DFT results

[r²SCAN+rVV10] Pt2ReSSe5 [P3m1] (remark: doubtful; without LO-TO splitting): ω_max(Γ) = 318 cm-1
[MACE-MPA-0 (machine-learned potential)] Ir4Sc3HfCa2 [C222] (remark: without LO-TO splitting): ω_max(Γ) = 220 cm-1
[MACE-MPA-0 (machine-learned potential)] GaIn6Sb7 [R3] (remark: without LO-TO splitting): ω_max(Γ) = 193 cm-1
[PBEsol] Hf2ZrS [Cmcm] (remark: without LO-TO splitting): ω_max(Γ) = 298 cm-1
[MACE-MPA-0+D3(BJ) (machine-learned potential)] CClAs [I4mm] (remark: without LO-TO splitting): ω_max(Γ) = 1240 cm-1
[PET-OMat-S (machine-learned potential)] Ni2Fe3 [P-3m1] (remark: without LO-TO splitting): ω_max(Γ) = 287 cm-1
[SevenNet-0 (machine-learned potential)] Ru2SrBaO6 [P3m1] (remark: without LO-TO splitting): ω_max(Γ) = 651 cm-1
[r2SCAN] CmCl3 [P63/m] (remark: without LO-TO splitting): ω_max(Γ) = 262 cm-1